Simulation summary

titanium diantimonide (101) grown on Ag₂BaS₂ (101̄1) / r²SCAN+rVV10 / shortest distance across: 2.39 Å / interface dipole: 1.21 eV
gallium(II) sulfide/platinum diselenide vdW heterojunction / r²SCAN+rVV10 / binding energy: 13.14 meV/Å² / spacing: 3.499 Å / interface dipole: -0.079 eV